Computed values

Task: estimate the HISS result for a two-Al-backed O dangling-bond trap near the amorphous Al₂O₃/single-layer MoS₂ interface (1.7 Å into the amorphous Al2O3 from interface 1, total charge 0, reaction: O-H + H′2 → O-H′ + HH′) (remark: one path at one site in one model; an end point may not be fully relaxed; not checked against measurements).
Answer: energy of the activated complex (ref. charge-neutral passivated site alone and free H₂) 1.40 eV and energy of the final state with respect to the neutral passivated site alone and a free H₂ molecule 0.13 eV